LaScNi2Ga2 (P-3m1) by SOGGA -> near-Fermi-level density of states (DOS, window half-width ≈ 0.2 eV) 0.894 states/eV per atom
Zr6Ti12O (R-3m), (11-20) surface, 9.0 Å film by hybrid DFT (HSE06) -> near-Fermi-level density of states (DOS, window half-width ≈ 0.2 eV) 0.596 states/eV per atom
PtPd3Ag2, (001) film, about 8 Å thick (on the ordered crystal's own axes), with Au for the outermost Ag by hybrid DFT (HSE06) -> near-Fermi-level density of states (DOS, window half-width ≈ 0.2 eV) 0.674 states/eV per atom
(11-20) Hf6InN surface (R-3), film thickness 12.6 Å by DFT (PBEsol) -> near-Fermi-level density of states (DOS, window half-width ≈ 0.2 eV) 0.942 states/eV per atom
Pd2PtGe2 (Cmc2_1) by MS-B86bl -> near-Fermi-level density of states (DOS, window half-width ≈ 0.2 eV) 0.334 states/eV per atom
Pd2B (Pnnm) by vdW-DF -> near-Fermi-level density of states (DOS, window half-width ≈ 0.2 eV) 0.279 states/eV per atom
Ca2Ir2Ni (Immm), (100) surface, 6.5 Å film by DFT (LDA) (remark: doubtful) -> near-Fermi-level density of states (DOS, window half-width ≈ 0.2 eV) 1.021 states/eV per atom
BaAg2Ge2, thin (100)-oriented layer, ca. 9 Å thick, outermost silver exchanged for cadmium by DFT (PBEsol) (remark: doubtful) -> near-Fermi-level density of states (DOS, window half-width ≈ 0.2 eV) 0.472 states/eV per atom
InSn3Se4 (P4/mmm), (110) surface, 14.8 Å film by DFT (r2SCAN) (remark: doubtful: the k-mesh, or the interpolation on it, may be too coarse) -> near-Fermi-level density of states (DOS, window half-width ≈ 0.2 eV) 0.226 states/eV per atom
(1 0 0) AgAl surface (P4/nmm), film thickness 4.3 Å by DFT (r2SCAN) (remark: doubtful) -> near-Fermi-level density of states (DOS, window half-width ≈ 0.2 eV) 0.341 states/eV per atom
(11-20) InTeS2 surface (R-3m), film thickness 5.7 Å by r²SCAN+D3(BJ)-ATM (remark: doubtful: the k-mesh, or the interpolation on it, may be too coarse) -> near-Fermi-level density of states (DOS, window half-width ≈ 0.2 eV) 0.280 states/eV per atom
Hf2GaN (R-3m) by BLYP -> near-Fermi-level density of states (DOS, window half-width ≈ 0.2 eV) 0.359 states/eV per atom, average Fermi velocity 5.042 10⁵ m/s
Sc4Ru3Si, (110) film, about 9 Å thick (on the ordered crystal's own axes), with Ni for the outermost Ru by DFT (LDA) -> near-Fermi-level density of states (DOS, window half-width ≈ 0.2 eV) 0.633 states/eV per atom
YRh2Ga2, thin (100)-oriented layer, thickness ≈ 8 Å, indices referred to the ordered cell by WC -> near-Fermi-level density of states (DOS, window half-width ≈ 0.2 eV) 0.493 states/eV per atom
Cu7Zn2, thin (10-10)-oriented layer, ca. 12 Å thick, outermost copper exchanged for nickel by DFT (r2SCAN) -> near-Fermi-level density of states (DOS, window half-width ≈ 0.2 eV) 0.403 states/eV per atom
(0 0 1) ZrTiN2 surface (I4_1/amd), film thickness 8.8 Å by SCAN+rVV10 -> near-Fermi-level density of states (DOS, window half-width ≈ 0.2 eV) 0.504 states/eV per atom